Computed values

formula, space group, theory, energy of mixing from KClF2 and KBrF2 in the R-3m structure [meV/atom]
K3BrCl2F6, C2/m, HSE06, 0.718